First-principles data

Within HSE06 under pressure (with r2SCAN+rVV10's cells and pressures), tetragonal RbKTe [P4/nmm] is found to have a derivative of the minimum direct HSE06 bandgap with respect to ln V of -2.16 eV.

Within HSE06 under pressure (with r2SCAN's cells and pressures), orthorhombic CsLiThSe3 [Cmcm] is found to have a derivative of the minimum direct HSE06 bandgap with respect to ln V of 1.07 eV.

Within HSE06 under pressure (with r2SCAN+rVV10's cells and pressures), monoclinic Rb5S2Cl [P21/c] is found to have a derivative of the minimum direct HSE06 bandgap with respect to ln V of -1.61 eV.

monoclinic Sr3CaSiI4 [C2/m] was studied in HSE06 under pressure (with r2SCAN+rVV10's cells and pressures), where its derivative of the minimum direct HSE06 bandgap with respect to ln V equals 3.27 eV.